Computed values

Q: What does hybrid DFT (HSE06) give for Zr replacing Ca (ZrCa) in CaC6 [P63/mmc] (substitution level 1/8)?
A: The DOS near EF (about ±0.4 eV) is 0.154 states/eV per atom.

Task: estimate the hybrid DFT (HSE06) result for Ca replacing Ba (CaBa) in SnAu3Ba2Sb4 [C222] (substitution level 1/6).
Answer: DOS near EF (about ±0.4 eV) 0.245 states/eV per atom

Task: estimate the DFT (r2SCAN) result for Cu replacing Ru (CuRu) (site 4 of 10) in CoRu5Mo [P3m1] (3.33% Cu doping).
Answer: DOS near EF (about ±0.4 eV) 0.943 states/eV per atom, spin polarization near the Fermi level -3.94 % and highest spin magnetic moment among all atomic sites 1.812 μ_B

Q: What does DFT (PBEsol) give for Mo8W3Nb [Cmmm]?
A: The DOS near EF (about ±0.4 eV) is 0.569 states/eV per atom, the Hill-averaged shear modulus GH is 127.8 GPa, the Young's modulus (Voigt–Reuss–Hill average) is 332.9 GPa and the ν_VRH is 0.303.